Calculated properties

SrPtAs, thin film exposing the (11-20) face, about 11 Å thick (on the ordered crystal's own axes), with Ba for the outermost Sr
functional: HSE06
work function φ: 3.4 eV

ScPdIn2, thin film exposing the (001) face, about 11 Å thick (on the ordered crystal's own axes), with Mg for the outermost In
functional: optB88-vdW
work function φ: 2.9 eV

FeCo4 (I4/m), (100) surface, 9.4 Å film
functional: r2SCAN+rVV10
work function φ: 4.5 eV

LaYRuCu (F-43m), (110) surface, 4.9 Å film
functional: vdW-DF3-opt1
work function φ: 2.9 eV

Y4NbN5 (I4), (110) surface, 10.6 Å film
functional: r2SCAN
work function φ: 2.2 eV

La2GaTe (R-3m), (11-20) surface, 4.3 Å film
functional: PBEsol
work function φ: 3.0 eV

Y2Pt2Sn (P4/mbm), (100) surface, 7.6 Å film
functional: r2SCAN+SOC
work function φ: 3.4 eV

Ti3Ni, (001) film, about 8 Å thick, with Cu for the outermost Ni
functional: HISS
work function φ: 3.9 eV

Au2Ga5 (C2/c), (001) surface, 4.9 Å film
functional: PBEsol+D3(BJ)
work function φ: 4.5 eV

Co2Cu5 (C2/m), (100) surface, 12.3 Å film
functional: HSE06
remark: doubtful: the cells may be in different spin or electronic states, so their differences needn't come from the stated change
work function φ: 4.4 eV

Hf3Ti2Se8Te2, Sb_Se defect (site 1 of 8) in a sheet, 1 in 16
functional: HSE06
work function φ: 5.5 eV

HfNbSn2S8 (Pm), 2D sheet, 2 layers
functional: HSE06+D3(BJ)
remark: doubtful
work function φ: 5.8 eV